When the point defect Ta_Mo in V₆WMo [Amm2] (1 in 4) is calculated with PET-OMat-S (machine-learned potential), the substitution energy is 0.47 eV. When Zn substituting for Pd in La2CoPdC [P4/mmm] (1 in 6) is calculated with PET-OMat-S (machine-learned potential), the substitution energy is 0.92 eV. When the point defect S_Se (site 2 of 4) in TaWSe₂Te₂ [P3m1] (1 in 12) is calculated with r2SCAN+rVV10, the substitution energy is -0.49 eV. We ran MACE-MPA-0 (machine-learned potential) on the point defect Hg_Zn (6-fold site) in TaZn₂ [P6₃/mmc] (1 in 24) and found that its substitution energy is 1.22 eV. We ran SevenNet-l3i5+D3(BJ) (machine-learned potential) on the point defect Zn_Al in In₃Ga₃Al₂P₈ [P222] (1 in 4) and found that its substitution energy is 0.90 eV. We ran HSE06+D3(BJ) on the point defect Se_S (2-fold site) in SbAsS₃ [Pnma] (1 in 24) and found that its substitution energy is 0.19 eV. We ran r2SCAN on Zr substituting for Hf in HfNiAuAl [P-3m1] (1 in 8) and found that its substitution energy is -0.11 eV. When the point defect Cr_Sn in Ti₃Sn [Pm3̄m] (1 in 8) is calculated with LAK (remark: doubtful: it includes the strain energy of another functional's geometry), the substitution energy is 1.98 eV. We ran vdW-DF-C09 on the point defect Ag_Rh (14-fold site) in Y₂Rh₅As₂ [P4/mmm] (1 in 20) (remark: doubtful: it includes the strain energy of another functional's geometry) and found that its substitution energy is 0.10 eV. When the point defect Cl_S in Hf₃SSe₃Te₂ [P3m1] (1 in 4) is calculated with r2SCAN+D3(BJ), the substitution energy is 0.31 eV. We ran r2SCAN+SOC on the point defect Cd_V in CV₂ [P3̄m1] (1 in 18) (remark: doubtful: it includes the strain energy of another functional's geometry) and found that its substitution energy is 3.72 eV. We ran PBEsol on W substituting for Zr in ZrPd7As2 [I4/mmm] (1 in 5) and found that its substitution energy is 3.79 eV. We ran r2SCAN on the point defect Mn_Cd (next to 3 S and 3 Se) in PbCd₄S₃Se₂ [C2/m] (1 in 12) and found that its substitution energy is -0.45 eV. We ran r2SCAN on S substituting for N in ThCdNAs [R-3m] (1 in 8) and found that its substitution energy is 0.35 eV. When the point defect Ga_Zn in Rb₂ZnPo₂ [Ibam] (1 in 6) is calculated with r2SCAN, the substitution energy is 0.82 eV. When the point defect Cd_In (next to 4 Ag, 2 Au and 3 In) in Au₃Ag₄In₅ [Cm] (1 in 15) is calculated with vdW-DF2 (remark: doubtful: it includes the strain energy of another functional's geometry), the substitution energy is -0.18 eV. We ran HSE06 on Si substituting for Ga (4-fold site) in MgZnGa4O8 [C2/m] (1 in 8) (remark: doubtful: it includes the strain energy of another functional's geometry) and found that its substitution energy is 0.22 eV. When the point defect Mn_Pd in TaPd [P4/nmm] (1 in 16) is calculated with PBEsol, the substitution energy is 1.12 eV. When the point defect Cu_Ag in Pd₂AgSe₄ [I4₁/amd] (1 in 4) is calculated with rev-vdW-DF2 (remark: doubtful: it includes the strain energy of another functional's geometry), the substitution energy is -0.15 eV. We ran WC on the point defect Hf_Zr in half-Heusler ZrPdGe (1 in 8) (remark: doubtful: it includes the strain energy of another functional's geometry) and found that its substitution energy is 0.20 eV. When Zn substituting for Mg in BaCaMg [I4mm] (1 in 9) is calculated with AM05 (remark: doubtful: it includes the strain energy of another functional's geometry), the substitution energy is -0.11 eV. We ran r2SCAN+D3(BJ) on the point defect Sb_Se (site 7 of 8) in HfZrSn₂Se₈ [P3m1] (1 in 32) and found that its substitution energy is 2.84 eV. We ran PBEsol on the point defect As_Al in elpasolite Rb₂NaAlF₆ [Fm3̄m] (1 in 4) and found that its substitution energy is 6.58 eV. When the point defect Zn_Nb in Ba₂LaNbO₆ [C2/m] (1 in 4) is calculated with r2SCAN, the substitution energy is 11.05 eV. When the point defect Y_Cd in CdIn₂O₄ [I4₁/amd] (1 in 4) is calculated with PBEsol, the substitution energy is -4.94 eV. When the point defect Zn_Mn in LaYMn₄Si₄ [P4/mmm] (1 in 12) is calculated with r2SCAN (remark: doubtful: the cells may be in different spin or electronic states, so their differences needn't come from the stated change), the substitution energy is -0.40 eV. When the point defect Bi_Sn in Ag₂FeSnS₄ [Fmm2] (1 in 4) is calculated with r2SCAN (remark: doubtful: it includes the strain energy of another functional's geometry), the substitution energy is 0.88 eV. We ran r2SCAN+SOC on the point defect Nb_Zr (next to 3 Ir and 4 P) in Zr₂IrP [P1̄] (1 in 16) (remark: doubtful: it includes the strain energy of another functional's geometry) and found that its substitution energy is 1.03 eV. When V substituting for Mo (next to 4 Mo and 4 Nb) in Nb2WMo4 [R3m] (1 in 16) is calculated with r2SCAN, the substitution energy is 0.02 eV. We ran PET-OMat-S+D3(BJ) (machine-learned potential) on the point defect Se_Te (site 1 of 3) in MgTe [R3m] (1 in 21) and found that its substitution energy is -0.76 eV. When the point defect Sn_Sb (site 4 of 4) in Sb₄Te₃ [C2/m] (1 in 24) is calculated with rev-vdW-DF2 (remark: doubtful: it includes the strain energy of another functional's geometry), the substitution energy is -0.34 eV. When the point defect Ta_Zr in MgZrRhIn [F4̄3m] (1 in 16) is calculated with r2SCAN (remark: doubtful), the substitution energy is 1.54 eV.